Computed values

Formula & Symmetry & Theory & Cell volume per atom [Å³ per atom] \\
\hline
Al2BaSr & Amm2, orthorhombic & LDA & 33.1 \\